DFT results

MgZn5S6 [#21] / mBJ / orientationally averaged effective hole mass (harmonic average): 0.604 m_e / median energy of optical transitions: 7.865 eV
anatase TiO2 [#141], +1.12% shear strain between [001] and [100] / BLYP / orientationally averaged effective hole mass (harmonic average): 1.521 m_e / strain-induced change in total energy: 0.341 meV atom⁻¹ / tangential stress: 0.536 GPa [measured: unstrained TiO2 (anatase, I41/amd): hole mass 0.8 m_e]
Lu2ScAgO6 [#2] / PBEsol (remark: doubtful) / orientationally averaged effective hole mass (harmonic average): 2.243 m_e
Rb2Na2Au2SbP [#6] / r²SCAN / orientationally averaged effective hole mass (harmonic average): 1.206 m_e / median energy of optical transitions: 3.228 eV
Ba2PbAsBi [#36] / r²SCAN (remark: doubtful: the gap is so narrow that the bands may be inverted) / orientationally averaged effective hole mass (harmonic average): 0.384 m_e
Ge2Sn2STe3 [P4mm] / r²SCAN (remark: doubtful: the gap is so narrow that the bands may be inverted) / orientationally averaged effective hole mass (harmonic average): 0.095 m_e
Ba4GaTaO8 [#65] / LDA (remark: doubtful) / orientationally averaged effective hole mass (harmonic average): 1.323 m_e
Cs2SiH6 [#225] / GAM / orientationally averaged effective hole mass (harmonic average): 1.978 m_e / polycrystalline shear modulus in the Voigt-Reuss-Hill approximation: 7.97 GPa / aggregate Young's modulus Y (VRH): 20.53 GPa / second-order elastic constant C11: 27.03 GPa / second-order elastic constant C12: 10.57 GPa
X2-Y2SiO5 [C2/c], +1.5% biaxial strain in the (010) plane / PBEsol (remark: doubtful) / orientationally averaged effective hole mass (harmonic average): 1.850 m_e
MgVPO6 [#8] / r²SCAN (remark: doubtful) / orientationally averaged effective hole mass (harmonic average): 5.973 m_e
BaSrRhH5 [#44], +2.4% uniaxial strain along [100] / PBEsol / orientationally averaged effective hole mass (harmonic average): 1.098 m_e / strain-induced change in total energy: 0.910 meV atom⁻¹ / uniaxial tensile stress (negative in compression): 1.069 GPa
C7H4Br2O [P21/m], +1.5% biaxial strain in the (010) plane / rVV10 / orientationally averaged effective hole mass (harmonic average): 1.285 m_e / strain-induced change in total energy: 0.623 meV atom⁻¹ / avg. in-plane stress (+ = tension): 0.473 GPa
ZnSnAsP [I212121], +2.4% uniaxial strain along [100] / GLLB-SC / orientationally averaged effective hole mass (harmonic average): 0.115 m_e
Ag4Ge2S4TeSe [#8], +2% biaxial strain in the (001) plane / AM05 / orientationally averaged effective hole mass (harmonic average): 0.197 m_e
BaSrZr2O6 [#99], on the lattice of BaSrTi2O6 / PBEsol / orientationally averaged effective hole mass (harmonic average): 0.616 m_e
BaSb3 [P21/c] / PBEsol (remark: doubtful: the gap is so narrow that the bands may be inverted) / orientationally averaged effective hole mass (harmonic average): 0.413 m_e
C14H12N2S4 [#2], at 2 GPa / r2SCAN+D3(BJ) / orientationally averaged effective hole mass (harmonic average): 2.848 m_e
Cl [#61], at 2 GPa / r2SCAN+D3(BJ) / orientationally averaged effective hole mass (harmonic average): 1.987 m_e
B4SbAsP2 [#6], +1.5% shear strain between [010] and [001] / GFN1-xTB (tight binding) / orientationally averaged effective hole mass (harmonic average): 0.255 m_e / strain-induced change in total energy: 0.882 meV atom⁻¹ / tangential stress: 1.414 GPa
Li2MoSe4 [#227] / r²SCAN / orientationally averaged effective hole mass (harmonic average): 0.450 m_e
RbIBr [#8], on the lattice of CsIBr / PBEsol (remark: doubtful) / orientationally averaged effective hole mass (harmonic average): 0.357 m_e
SeS [#1], +3% biaxial strain in the (001) plane / HSE06+D3 (remark: doubtful) / orientationally averaged effective hole mass (harmonic average): 0.901 m_e
CsRbLa2O4 [#187], -3% uniaxial strain along [1-100] / PBEsol (remark: doubtful) / orientationally averaged effective hole mass (harmonic average): 1.527 m_e
Mo2VReS8 [Imm2], -2.4% biaxial strain in the (010) plane / r2SCAN+D3(BJ) / orientationally averaged effective hole mass (harmonic average): 1.008 m_e / strain-induced change in total energy: 19.29 meV atom⁻¹ / avg. in-plane stress (+ = tension): -7.523 GPa
α-AgGaO2 [R-3m], +1.6% uniaxial strain along [0001], other dimensions held / LAK / orientationally averaged effective hole mass (harmonic average): 0.946 m_e / strain-induced change in total energy: 3.853 meV atom⁻¹ / uniaxial tensile stress (negative in compression): 6.441 GPa
InP, +6.75% shear strain between [001] and [110] / PBEsol / orientationally averaged effective hole mass (harmonic average): 0.110 m_e / strain-induced change in total energy: 15.76 meV atom⁻¹ / tangential stress: 2.949 GPa [measured: unstrained InP (F-43m): hole mass 0.64 m_e (density-of-states)]
Sr2AlNbO6 [#225], +0.75% biaxial strain in the (111) plane / BEEF-vdW / orientationally averaged effective hole mass (harmonic average): 1.202 m_e
Rb2Li2HfTe4 [C2/m] / r²SCAN (remark: doubtful) / orientationally averaged effective hole mass (harmonic average): 0.431 m_e
V2MoO8 [Cmm2], +1.5% uniaxial strain along [100], other dimensions held / TASK / orientationally averaged effective hole mass (harmonic average): 2.028 m_e
IrN2 [P21/c], -1.5% biaxial strain in the (100) plane / PBEsol / orientationally averaged effective hole mass (harmonic average): 0.424 m_e / avg. in-plane stress (+ = tension): -15.43 GPa
CsRb2Au3Sb2 [#166] / PBEsol+D3 (remark: doubtful) / orientationally averaged effective hole mass (harmonic average): 0.428 m_e
C21H12OSe2 [P2/c] / rVV10 / orientationally averaged effective hole mass (harmonic average): 1.254 m_e / polycrystalline shear modulus in the Voigt-Reuss-Hill approximation: 5.43 GPa / aggregate Young's modulus Y (VRH): 14.42 GPa / Poisson's ratio from the Hill-averaged bulk and shear moduli: 0.328